Within DFT-HSE06, rhombohedral Rb<sub>3</sub>Sc<sub>2</sub>AlSb<sub>3</sub>H<sub>3</sub> (space group R3, rhombohedral) is found to have a D<sub>calc</sub> of 3.401 g/cm^3, an average nearest-neighbor distance of 2.298 Å, a cell parameter a of 8.065 Å, a c of 19.28 Å, a mean Sc NN distance of 1.889 Å and a mean Al NN distance of 1.651 Å.
trigonal lanthanum yttrium oxide (space group P3m1, trigonal) (3/3 SL) was studied in DFT-r2SCAN, where its D<sub>calc</sub> equals 6.112 g/cm^3, its average nearest-neighbor distance equals 2.348 Å, its cell parameter a equals 3.804 Å, its c equals 17.94 Å, its average distance d<sub>avg</sub> from La to the 7 nearest atoms equals 2.503 Å and its average distance d<sub>avg</sub> from Y to the 7 nearest atoms equals 2.410 Å.
L12 Fe3Ga (space group Pm-3m) (+1% biaxial strain in the (001) plane) was studied in DFT-r2SCAN, where its D<sub>calc</sub> equals 8.142 g/cm^3, its average nearest-neighbor distance equals 2.566 Å, its smallest first-neighbour distance of iron equals 2.566 Å, its longest Fe bond length in the first coordination shell equals 2.600 Å and its strain perpendicular to the (001) plane equals -1.725 %.
orthorhombic V<sub>2</sub>Zn<sub>5</sub>Pt intermetallic (space group C222, orthorhombic) was studied in DFT-r2SCAN, where its D<sub>calc</sub> equals 9.121 g/cm^3, its average nearest-neighbor distance equals 2.651 Å, its cell parameter a equals 5.664 Å, its unit-cell edge length b equals 7.049 Å, its c equals 5.690 Å and its avg. NN distance at the Pt site (12 neighbors) equals 2.730 Å.
Experimentally, NO2 (Im-3) has a density of 1.979 g/cm³ (solid, 78 K). Within HSE06+D3, cubic nitrogen dioxide (space group Im-3, cubic) is found to have a D<sub>calc</sub> of 1.907 g/cm^3, an average nearest-neighbor distance of 1.188 Å, a smallest first-neighbour distance of oxygen of 1.188 Å and a longest O bond length in the first coordination shell of 1.188 Å.
Within DFT-r2SCAN, monoclinic ordered Si<sub>0.5</sub>Ge<sub>0.5</sub> (space group P2<sub>1</sub>, monoclinic) is found to have a D<sub>calc</sub> of 4.283 g/cm^3, an average nearest-neighbor distance of 2.413 Å, a cell parameter a of 5.806 Å, a unit-cell edge length b of 6.932 Å, a c of 5.821 Å and a conventional unit cell angle β of 90.08 degrees.
tetragonal Ta<sub>5</sub>Nb intermetallic (space group P4/mmm, tetragonal) was studied in DFT-r2SCAN, where its D<sub>calc</sub> equals 15.31 g/cm^3, its average nearest-neighbor distance equals 2.858 Å, its cell parameter a equals 3.302 Å, its c equals 9.926 Å and its avg. NN distance at the Nb site (8 neighbors) equals 2.856 Å.
tetragonal Nb<sub>2</sub>Zn intermetallic (space group P4/nmm, tetragonal) was studied in DFT-r2SCAN, where its D<sub>calc</sub> equals 8.171 g/cm^3, its average nearest-neighbor distance equals 2.788 Å, its cell parameter a equals 3.394 Å, its c equals 8.861 Å and its avg. NN distance at the Zn site (14 neighbors) equals 2.975 Å.
Within DFT-PBEsol, SrMg2Al2 (space group I4/mmm) is found to have a D<sub>calc</sub> of 2.540 g/cm^3, an average nearest-neighbor distance of 2.935 Å, a cell parameter a of 4.433 Å, a c of 12.66 Å and an avg. NN distance at the Al site (4 neighbors) of 2.805 Å.
cubic titanium iridium antimonide (Ti<sub>6</sub>IrSb) (space group Pm-3, cubic) was studied in DFT-r2SCAN, where its D<sub>calc</sub> equals 7.545 g/cm^3, its average nearest-neighbor distance equals 2.523 Å, its cell parameter a equals 5.096 Å, its average distance d<sub>avg</sub> from Ir to the 12 nearest atoms equals 2.819 Å and its average distance d<sub>avg</sub> from Sb to the 12 nearest atoms equals 2.879 Å.
tetragonal ordered Zn<sub>0.5</sub>Hg<sub>0.5</sub>Se (space group P-4m2, tetragonal) was studied in DFT-r2SCAN, where its D<sub>calc</sub> equals 6.776 g/cm^3, its average nearest-neighbor distance equals 2.520 Å, its average distance d<sub>avg</sub> from Zn to the 4 nearest atoms equals 2.472 Å and its average distance d<sub>avg</sub> from Hg to the 4 nearest atoms equals 2.665 Å.
AsSAt (space group P21/m) was studied in DFT-r2SCAN, where its D<sub>calc</sub> equals 5.372 g/cm^3, its average nearest-neighbor distance equals 2.531 Å, its cell parameter a equals 6.818 Å, its unit-cell edge length b equals 3.944 Å, its c equals 7.302 Å and its conventional unit cell angle β equals 93.51 degrees.
tetragonal TaPdAl intermetallic (space group I4mm, tetragonal) was studied in DFT-r2SCAN, where its D<sub>calc</sub> equals 11.29 g/cm^3, its average nearest-neighbor distance equals 2.660 Å, its cell parameter a equals 2.880 Å, its c equals 11.15 Å and its avg. NN distance at the Pd site (12 neighbors) equals 2.787 Å.
Within DFT-r2SCAN, trigonal Ba<sub>2</sub>CaSrNb<sub>2</sub>O<sub>9</sub> (space group P-3m1, trigonal) is found to have a D<sub>calc</sub> of 5.301 g/cm^3, an average nearest-neighbor distance of 2.154 Å, a cell parameter a of 5.853 Å, a c of 7.730 Å, an average distance d<sub>avg</sub> from Ba to the 9 nearest atoms of 2.884 Å and an average distance d<sub>avg</sub> from Ca to the 9 nearest atoms of 2.864 Å.
orthorhombic copper zinc germanide (CuZn<sub>2</sub>Ge) (space group Pmm2, orthorhombic) was studied in DFT-r2SCAN, where its D<sub>calc</sub> equals 7.544 g/cm^3, its average nearest-neighbor distance equals 2.601 Å, its cell parameter a equals 2.932 Å, its unit-cell edge length b equals 4.104 Å, its c equals 4.882 Å and its avg. NN distance at the Ge site (12 neighbors) equals 2.781 Å.
tetragonal CaTiPt<sub>2</sub>Al intermetallic (space group I-4m2, tetragonal) was studied in DFT-r2SCAN, where its D<sub>calc</sub> equals 8.710 g/cm^3, its average nearest-neighbor distance equals 2.681 Å, its cell parameter a equals 4.117 Å, its c equals 11.36 Å and its avg. NN distance at the Ca site (16 neighbors) equals 3.355 Å.
Experimentally, unstrained Ag3Sn (Pmmn) has a density of 9.83 g/cm³ (aged filings). Within DFT-r2SCAN, ε-Ag<sub>3</sub>Sn (space group Pmmn, orthorhombic) (+0.75% strain applied along the [010] axis) is found to have a D<sub>calc</sub> of 9.732 g/cm^3, an average nearest-neighbor distance of 2.953 Å, a smallest first-neighbour distance of silver of 2.945 Å, a longest Ag bond length in the first coordination shell of 3.042 Å and an average transverse strain of -0.266 %.
monoclinic Ag<sub>3</sub>NbS<sub>2</sub>Te<sub>2</sub> (space group C2, monoclinic) was studied in DFT-PBEsol, where its D<sub>calc</sub> equals 6.072 g/cm^3, its average nearest-neighbor distance equals 2.437 Å, its cell parameter a equals 12.91 Å, its unit-cell edge length b equals 5.863 Å, its c equals 5.975 Å and its conventional unit cell angle β equals 117.2 degrees.
Within DFT-r2SCAN, hexagonal ScPtZn intermetallic (space group P-62m, hexagonal) is found to have a D<sub>calc</sub> of 9.790 g/cm^3, an average nearest-neighbor distance of 2.669 Å, a cell parameter a of 7.019 Å, a c of 3.643 Å and an avg. NN distance at the Zn site (10 neighbors) of 2.870 Å.
Within DFT-r2SCAN, orthorhombic palladium platinum sulfide (Pd<sub>3</sub>PtS<sub>4</sub>) (space group Fmmm, orthorhombic) is found to have a D<sub>calc</sub> of 7.095 g/cm^3, an average nearest-neighbor distance of 2.324 Å, a cell parameter a of 6.990 Å, a unit-cell edge length b of 6.992 Å, a c of 12.31 Å and an average distance d<sub>avg</sub> from Pt to the 4 nearest atoms of 2.320 Å.
Within DFT-r2SCAN, cubic Ni<sub>2</sub>AuAg intermetallic (space group Fm-3m, cubic) is found to have a D<sub>calc</sub> of 12.67 g/cm^3, an average nearest-neighbor distance of 2.619 Å, a cell parameter a of 6.049 Å and an avg. NN distance at the Ag site (8 neighbors) of 2.619 Å.
orthorhombic titanium molybdenum nitride (Ti<sub>3</sub>MoN<sub>2</sub>) (space group Imma, orthorhombic) was studied in DFT-r2SCAN, where its D<sub>calc</sub> equals 6.061 g/cm^3, its average nearest-neighbor distance equals 2.043 Å, its cell parameter a equals 6.030 Å, its unit-cell edge length b equals 6.941 Å, its c equals 7.005 Å and its avg. NN distance at the Mo site (3 neighbors) equals 2.099 Å.
hexagonal Hf<sub>4</sub>N<sub>2</sub>AsTe (space group P-6m2, hexagonal) was studied in DFT-r2SCAN, where its D<sub>calc</sub> equals 12.15 g/cm^3, its average nearest-neighbor distance equals 2.424 Å, its cell parameter a equals 3.452 Å, its c equals 12.51 Å and its avg. NN distance at the N site (6 neighbors) equals 2.294 Å.
Within r2SCAN+rVV10, monoclinic GeC<sub>2</sub>O<sub>4</sub> (space group C2/c, monoclinic) is found to have a D<sub>calc</sub> of 2.981 g/cm^3, an average nearest-neighbor distance of 1.355 Å, a conventional unit cell angle β of 125.9 degrees and an avg. NN distance at the Ge site (4 neighbors) of 2.111 Å.
Within r2SCAN+D3(BJ), ZrTiVS6 (space group Cm) is found to have a D<sub>calc</sub> of 3.537 g/cm^3, an average nearest-neighbor distance of 2.388 Å, a cell parameter a of 12.92 Å, a unit-cell edge length b of 3.510 Å, a c of 8.252 Å and a conventional unit cell angle β of 106.3 degrees.
AuAg3Y4Te2 (space group Imm2) was studied in DFT-PBEsol, where its D<sub>calc</sub> equals 7.347 g/cm^3, its average nearest-neighbor distance equals 2.917 Å, its cell parameter a equals 4.516 Å, its unit-cell edge length b equals 14.46 Å, its c equals 7.832 Å and its average distance d<sub>avg</sub> from Ag to the 3 nearest atoms equals 2.602 Å.
Within DFT-r2SCAN, Ga3Al4P3As4 (space group R3m) is found to have a D<sub>calc</sub> of 3.866 g/cm^3, an average nearest-neighbor distance of 2.401 Å, a cell parameter a of 3.949 Å, a c of 67.72 Å and an avg. NN distance at the Ga site (4 neighbors) of 2.417 Å.
orthorhombic ordered LaCo<sub>2</sub>As<sub>0.5</sub>P<sub>1.5</sub> (space group Amm2, orthorhombic) was studied in DFT-r2SCAN, where its D<sub>calc</sub> equals 6.938 g/cm^3, its average nearest-neighbor distance equals 2.402 Å, its cell parameter a equals 5.499 Å, its unit-cell edge length b equals 5.497 Å and its avg. NN distance at the P site (4 neighbors) equals 2.202 Å.
monoclinic ordered Cd<sub>0.6</sub>Hg<sub>0.2</sub>Zn<sub>0.2</sub>S<sub>0.2</sub>Te<sub>0.8</sub> (space group Cm, monoclinic) was studied in DFT-r2SCAN, where its D<sub>calc</sub> equals 6.001 g/cm^3, its average nearest-neighbor distance equals 2.649 Å, its cell parameter a equals 14.83 Å, its unit-cell edge length b equals 4.487 Å, its c equals 10.94 Å and its conventional unit cell angle β equals 119.4 degrees.
Within DFT-r2SCAN, monoclinic ordered Ge<sub>0.25</sub>Sn<sub>0.125</sub>Si<sub>0.625</sub> (space group Cm, monoclinic) is found to have a D<sub>calc</sub> of 3.546 g/cm^3, an average nearest-neighbor distance of 2.405 Å, a cell parameter a of 9.828 Å, a unit-cell edge length b of 3.979 Å, a c of 9.684 Å and a conventional unit cell angle β of 90.05 degrees.
orthorhombic ordered BeCdS<sub>0.5</sub>Te<sub>1.5</sub> (space group Pmm2, orthorhombic) was studied in DFT-HSE06, where its D<sub>calc</sub> equals 5.267 g/cm^3, its average nearest-neighbor distance equals 2.510 Å, its cell parameter a equals 4.095 Å, its unit-cell edge length b equals 4.165 Å, its c equals 12.16 Å and its avg. NN distance at the Cd site (4 neighbors) equals 2.728 Å.
cubic Mn<sub>2</sub>CoAl intermetallic (space group F-43m, cubic) (+3% biaxial strain parallel to (110)) was studied in DFT-r2SCAN (remark: doubtful: the run may have ended in a false, metastable or unconverged electronic or spin state), where its D<sub>calc</sub> equals 6.076 g/cm^3, its average nearest-neighbor distance equals 2.536 Å, its smallest first-neighbour distance of manganese equals 2.526 Å and its longest Mn bond length in the first coordination shell equals 2.656 Å.